| compound | case | functional | remark | bulk-to-segregation-site energy difference for the solute, substitutional in bulk NiSi as reference (negative = exothermic segregation) [eV] |
|---|---|---|---|---|
| Co substituting for Ni at the (111) twin boundary in MnP-type NiSi | substituting for Ni 1.6 Å from the boundary plane, one solute atom per 1.14 nm² | r2SCAN | not checked against measurements | 0.41 |
| C substituting for Si at the coincidence interface of Pnma NiSi(010) with two sheets of graphene | substituting for Si 1.3 Å from the interface plane, one solute atom per 1.13 nm², matched at 4:21 surface cells, rotated by 12.6°, graphene strained by 2.4% and 1% | r2SCAN+rVV10 | not checked against measurements; an idealized interface, with no sites tried inside the graphene; it has split into two defects; the solute relaxes over 1 Å off that site | -2.14 |